substrate-free (100) film of beta-Ga$_2$O$_3$ (C2/m) made up of 6 cationic layers, 2×1 slab with HF adsorbed on both sides, 4 per 35 Å² on each, indexed to a 12.2 × 3.0 × 5.8 Å cell | r2SCAN+rVV10 (remark: not checked against measurements) | γ$_{surf}$ (mean of both faces, relative to the crystal and free HF at 0 K): -0.8 J/m2 | energy relative to the bulk β (C2/m) phase and free HF at 0 K: -144.9 meV per cation | mean HF uptake energy per molecule, relative to the adsorbate-free film (negative if downhill): -0.925 eV
pseudomorphic Nb on Pd(111) | DFT-PBEsol (remark: the same calculation in r2SCAN+rVV10 missed its lab check on wetting) | ΔE per atom for adding monolayer 1 from unstrained bulk metal (< 0 for wetting): 0.17 eV | differential formation energy per atom of monolayer 2 (reference: unstrained bulk metal): 0.09 eV | differential formation energy per atom of monolayer 3 (reference: unstrained bulk metal): 0.30 eV | change in surface energy on adding the first monolayer, relative to the bulk metal: 0.41 J/m2 | energy per film atom to move the first monolayer from on top of the substrate to just below its top layer: -1.04 eV
V_O near the m-HfO$_2$(001)/a-SiO$_2$ interface, 0.2 Å into the monoclinic HfO2 from interface 1, at a site bonded to 2 Hf + 1 Si | DFT-HSE06 (remark: one site in one model) | spin-only total magnetic moment of the supercell, charge state +1: 1 μ_B | shortest Si–Hf separation across the vacancy, charge state +1: 3.46 Å | largest atomic Hirshfeld spin population, on Si, charge state +1: 0.56 μ_B
IrAl [Pm$\bar{3}$m, No. 221], free-standing [111] NW (diameter 0.96 nm), 28 atoms per unit cell, composition Al$_{14}$Ir$_{14}$, T = 300 K, transport along the wire axis | PBEsol on rescaled r2SCAN geometries (remark: not checked against measurements; functionals differ widely on its moments; the k-mesh may miscount a channel; very sensitive to the Fermi level) | conductance in the ballistic limit: 4.09 G₀ | Sharvin conductance per unit area: 0.439 ×10¹⁵ S/m² | ballistic G/A as a fraction of the bulk value: 1.35 | electrical conductivity normalized to the bulk value for the same constant relaxation time: 0.518